DFT results

1. Pb3SnTe4 in C2/m: LDA (remark: doubtful) hole conductivity effective mass (directional harmonic mean) 0.057 mₑ